Computed values

| formula | symmetry | system | functional | remark | result | experiment |
|---|---|---|---|---|---|---|
| Hf7CN6 | R-3m | under biaxial strain of -1% in the (0001) plane | r2SCAN | - | DOS near EF (about ±0.4 eV) 0.269 states/eV per atom; total energy per atom referenced to zero strain 3.877 meV per atom; half-trace of the in-plane stress tensor (compression negative) -5.254 GPa | - |
| PbSb2O6 | P-31m | +2.4% biaxial strain in the (10-10) plane, other dimensions held | r2SCAN+rVV10+SOC | - | effective mass of electrons 0.40 m_0 | - |
| WGeO4 | Pnna | - | PBE | - | V/N 13.7 Å³/atom | - |
| chalcopyrite zinc silicon arsenide | - | under biaxial strain of -1% in the (001) plane | r2SCAN | - | theoretical min. direct gap 1.537 eV | unstrained ZnSiAs2 (chalcopyrite, I-42d): smallest direct gap 2.13 eV (300 K, A transition, pseudodirect material) |
| Al2Ga3InP6 | P-4m2 | under biaxial strain of -3% in the (110) plane | PBE0@PBE | - | theoretical min. direct gap 2.483 eV | - |
| zinc-blende ZnS | F-43m | -0.75% uniaxial strain along [111] | PBE | - | theoretical energy band gap 2.20 eV | unstrained ZnS (zincblende, F-43m): band gap 3.8 eV (direct) |
| ordered InP0.5Sb0.5 | R3m | - | PET-MAD-S 1.6 (machine-learned potential) | without LO-TO splitting | highest phonon wavenumber at q = 0 (without LO–TO splitting) 297 1/cm | - |
| ordered Ti0.5Zr0.5Se2 | Imma | - | PET-MAD-S 1.6 (machine-learned potential) | - | formation enthalpy -1.41 eV/atom | - |